DFT results

SrNiSi (P63/mmc) by r²SCAN → magnetic moment per atom 0.00 μB per atom
Cs2HgSnPo4 (C222) by r2SCAN+rVV10 → atomic volume 42.1 Å^3/atom
LiNiVF7 (C2) by PBE+U → theoretical lowest direct bandgap 1.32 eV
UCo2Si2 (I4/mmm) by r²SCAN → atomic volume 14.8 Å^3/atom
Tl2Fe3O3(AsO4)2 (C2) by r²SCAN → atomic volume 16.8 Å^3/atom
YMg2Cu3As4 (P4/nmm), NM calculation by r²SCAN → formation enthalpy -0.63 eV/atom
Sr2CoTcO6 (P-1) by r2SCAN+U → magnetic moment per atom 0.00 μB per atom
YNiPdSn (F-43m) by r²SCAN → bulk elastic modulus 117 GPa
Ni2FeO4 (C2/m) by r2SCAN+U → maximum local moment m_max 3.91 μB, magnetisation μ_0M 0.65 T, Fermi-level spin polarization magnitude 100 %, energy by which FM order is favored over the best competing order -72 meV per magnetic atom
ZrCr4As2 (P42/mnm) by r²SCAN → atomic volume 15.8 Å^3/atom
CeFeGe3 (I4mm) by r²SCAN → maximum local moment m_max 1.44 μB, magnetisation μ_0M 0.01 T, Fermi-level spin polarization magnitude 34 %
PrLuO3 (Cmcm) by r²SCAN → theoretical density 8.58 g/cm^3, decomposition energy (negative if stable) 50 meV per atom
TlNbCl6 (C2/c) by PBE → magnetic moment per atom 0.00 μB per atom
Zr5Sn4 (P63/mcm) by r²SCAN → atomic volume 22.3 Å^3/atom
NaLiGd2O4 (P21) by r²SCAN → bulk elastic modulus 103 GPa
CsAlI4 (I-42m) by r2SCAN+rVV10 → atomic volume 50.0 Å^3/atom